| Compound | System | Theory | Remark | ⁶⁹Ga quadrupole coupling constant [MHz] |
|---|---|---|---|---|
| GaN | Fe–Si complex (Fe_Ga–Si_Ga), charge +1, spin 5/2, about C1 symmetry, nucleus: Ga with 4 N at 1.94 to 1.96 Å, 3.2 Å from the atom with the most spin | PBEsol on HSE06 geometries | the sign means little, as η is near 1 | 3.55 |